DFT results

Calculations on CaO (Fm-3m) (in shear on (001) along [110], other stresses relaxed) with RPBE yield a shear stress (true) at 1.4% applied shear strain of 1.03 GPa, a shear stress (true) at 3.5% applied shear strain of 2.57 GPa, a shear stress (true) at 7% applied shear strain of 5.02 GPa, a shear stress (true) at 10.5% applied shear strain of 7.26 GPa, a shear stress (true) at 14% applied shear strain of 9.17 GPa and a shear stress (true) at 17.5% applied shear strain of 10.7 GPa.
Calculations on tetragonal tantalum trialuminide (TaAl<sub>3</sub>) (I4/mmm) (D0₂₂, shear on (001) in the [010] direction under P = 8 GPa, remaining stresses relaxed, stress and strain relative to the hydrostatic reference) with GGA-PBEsol yield a shear stress (true) at 1.4% applied shear strain of 1.82 GPa, a shear stress (true) at 3.5% applied shear strain of 4.51 GPa, a shear stress (true) at 7% applied shear strain of 8.78 GPa, a shear stress (true) at 10.5% applied shear strain of 12.6 GPa, a shear stress (true) at 14% applied shear strain of 15.9 GPa and a shear stress (true) at 17.5% applied shear strain of 18.3 GPa.
With r²SCAN, we obtain for AlAs (F-43m) (in shear on (110) along [1-10], other stresses relaxed) a shear stress (true) at 21% applied shear strain of 5.41 GPa, a shear stress (true) at 24.5% applied shear strain of 6.05 GPa, a shear stress (true) at 28% applied shear strain of 6.66 GPa, a shear stress (true) at 31.5% applied shear strain of 7.24 GPa, a shear stress (true) at 35% applied shear strain of 7.67 GPa and a shear stress (true) at 38.5% applied shear strain of 7.99 GPa.
Calculations on hexagonal palladium silicide (Pd<sub>2</sub>Si) (P-62m) (Fe<sub>2</sub>P-type phase, under pure shear stress on (01-10) along [0001]) with RPBE (remark: past the first instability in r2SCAN) yield a shear stress (true) at 10.5% applied shear strain of 8.62 GPa, a shear stress (true) at 14% applied shear strain of 10.6 GPa, a shear stress (true) at 15.8% applied shear strain of 11.3 GPa, a shear stress (true) at 16.7% applied shear strain of 11.5 GPa, a shear stress (true) at 17.5% applied shear strain of 11.3 GPa and a shear stress (true) at 17.9% applied shear strain of 10.9 GPa.
Calculations on cubic nickel monoaluminide (NiAl) (Pm-3m) (pure shear stress on the (110) plane in the [1-10] direction) with RPBE (remark: past the first instability in r2SCAN) yield a shear stress (true) at 49% applied shear strain of 16.8 GPa, a shear stress (true) at 52.5% applied shear strain of 17.5 GPa, a shear stress (true) at 56% applied shear strain of 17.3 GPa and a shear stress (true) at 59.5% applied shear strain of 16.4 GPa.
Calculations on trigonal tin(IV) sulfide (SnS<sub>2</sub>) (P-3m1) (1T, (0001)[2-1-10] shear, other stresses relaxed) with r2SCAN+rVV10 (remark: the indices depend on the axes' setting, which may be turned 180° about c from the usual one) yield a shear stress (true) at 1.4% applied shear strain of 0.13 GPa, a shear stress (true) at 3.5% applied shear strain of 0.30 GPa, a shear stress (true) at 5.2% applied shear strain of 0.39 GPa, a shear stress (true) at 6.1% applied shear strain of 0.42 GPa, a shear stress (true) at 7% applied shear strain of 0.43 GPa and a shear stress (true) at 7.8% applied shear strain of 0.44 GPa.
Calculations on tetragonal ruthenium(IV) oxide (RuO<sub>2</sub>) (P4<sub>2</sub>/mnm) (rutile-type lattice, shear plane (110), shear direction [001], with relaxation of all other stresses) with RPBE (remark: past the peak, where the crystal may have given way; past the first instability in r2SCAN) yield a shear stress (true) at 25.8% applied shear strain of 22.3 GPa.
With RPBE, we obtain for tetragonal diplatinum silicide (Pt<sub>2</sub>Si) (I4/mmm) (pure shear stress on the (011) plane in the [100] direction) a shear stress (true) at 1.4% applied shear strain of 1.32 GPa, a shear stress (true) at 3.5% applied shear strain of 3.31 GPa, a shear stress (true) at 5.2% applied shear strain of 4.99 GPa, a shear stress (true) at 6.1% applied shear strain of 5.81 GPa, a shear stress (true) at 7% applied shear strain of 6.60 GPa and a shear stress (true) at 7.9% applied shear strain of 7.28 GPa.